First-principles data

Formula  Space group  Method  Effective density of states in the valence band at 300 K [per cm³]  Energy separation to the next valence band of the same spin [eV]
AlCrF5  Immm  r2SCAN+U  7.2e+20  1.08